Computed values

LaCo2B2 (space group I4/mmm), neutral La-on-Co antisite, 25-atom cell, from the pure elements by DFT-PBEsol → ΔEf 6.58 eV
Ni1 O1 (space group R3̄m), neutral O self-interstitial, 28-atom cell, Ni-rich growth conditions by DFT-PBE → ΔEf 3.04 eV